DFT results

r2SCAN run on YGe₂ (space group Cmmm) finished: width of the photon-energy range with indefinite permittivity = 0.00 eV, chroma C* = 5, lightness index L* = 80, a* value = 2, yellowness (b*) = 5, lowest principal plasma energy = 2.93 eV
r2SCAN run on ScNi₂Si₂ (space group I4/mmm) finished: width of the photon-energy range with indefinite permittivity = 0.00 eV, chroma C* = 5, lightness index L* = 70, a* value = 5, yellowness (b*) = 2, lowest principal plasma energy = 4.44 eV
r2SCAN run on LiAlB₄ (space group P6/mmm) finished: width of the photon-energy range with indefinite permittivity = 0.00 eV, chroma C* = 26, lightness index L* = 81, a* value = 5, yellowness (b*) = 26, lowest principal plasma energy = 5.67 eV
r2SCAN run on VReCo2B2 (space group Pmn21) finished: width of the photon-energy range with indefinite permittivity = 0.00 eV, chroma C* = 4, lightness index L* = 82, a* value = 3, yellowness (b*) = 3, lowest principal plasma energy = 1.58 eV